Computed values

compound; space group; system; method; remark; γ_surf [J m-2]
monoclinic Ca2ZnGa6; C2/m; (110) surface, 10.1 Å film; HISS; doubtful: it includes the strain energy of another functional's geometry; 0.8
monoclinic Fe2P2O7 (iron(II) pyrophosphate); P2_1/c; (010) surface, 9.8 Å film; r2SCAN+rVV10; -; 0.8